DFT results

According to vdW-DF-cx, CSe₂Ta₂ [P3m1, #156] has an E_form of -0.9 eV/atom. At the r²SCAN+U level, a neutral V vacancy in VMo2O6 [P42/mnm] (V-rich) shows a formation energy of 5.5 eV. According to r²SCAN, the (001) surface of LiGd4Pd2Sb [I4/mcm] has a work function Φ of 3.9 eV. At the r²SCAN level, a (011̄8)-oriented Au₃Ga₃Li surface [R3m, #160] shows a surface energy σ of 0.6 J/m². According to LDA, the (310) surface of Ti3Ge [I-4] has a surface energy σ of 2.2 J/m². At the r²SCAN level, GeO₆Ti₂ [P3̄1m, #162] shows an average volume per atom of 10 A^3/atom. At the r²SCAN level, C₂O₆RaZn [R3̄, #148] shows a magnetic moment of 0.0 μB/atom. According to HSE06 with spin-orbit coupling, Bi₂S₃Sb₂ [R3̄m, #166] has a difference between the direct and fundamental band gaps (HSE06+SOC) of 0.00 eV and a SOC-induced band gap narrowing (HSE06) of -0.20 eV. According to HSE06, Cs3Zr2I9 [P63/mmc] has a theoretical Eg (direct) of 1.35 eV and a theoretical Eg (with SOC) of 1.13 eV. According to r²SCAN, C₅Nb₄Ta₂ [C2/m, #12] has a shear elastic modulus of 172 GPa and a tensile modulus of 423 GPa. At the r²SCAN level, Co4Al3Ge [Im-3m] shows a bulk modulus B of 189 GPa. According to HSE06, Bi6O8S [C2/m] has a theoretical Eg (direct) of 1.66 eV and a theoretical Eg (with SOC) of 0.86 eV.